tetragonal MgAt<sub>2</sub> in I-42d, #122; HISS; incompressibility: 5 GPa
hexagonal AsSeBr in P6<sub>3</sub>mc, #186; PBEsol+D3; incompressibility: 36 GPa
trigonal V<sub>3</sub>WSi<sub>2</sub>C<sub>6</sub> in P3m1, #156; MACE-MPA-0 (machine-learned potential); incompressibility: 179 GPa
orthorhombic Ca<sub>2</sub>SiTe<sub>4</sub> in Imma, #74, Imma ordered phase, 62% dissimilar pairs; MACE-MPA-0 (machine-learned potential); incompressibility: 33 GPa
purple plague (AuAl<sub>2</sub>) in Fm-3m, #225; PET-OMAD-S (machine-learned potential); incompressibility: 102 GPa
trigonal YHfTaO<sub>6</sub> in P-31c, #163; DFT (r2SCAN); incompressibility: 164 GPa
orthorhombic MgSn<sub>2</sub>Sb<sub>2</sub> in Cmc2<sub>1</sub>, #36; PET-MAD-S 1.6 (machine-learned potential); incompressibility: 34 GPa
triclinic Ag<sub>3</sub>Ga<sub>2</sub>InSeS<sub>5</sub> in P1, #1; PET-OMat-S (machine-learned potential); incompressibility: 55 GPa